When the point defect Ru_{i} in baddeleyite-type hafnia (spin state with total moment 2 μB for defect charge +4 and 1 μB for defect charge +3) is calculated with HSE (remark: an unsure charge correction; the host also self-traps holes; such energies were too low in their lab check), the vertical absorption energy for exciting a valence band electron to the defect at charge +4 is 1.91 eV.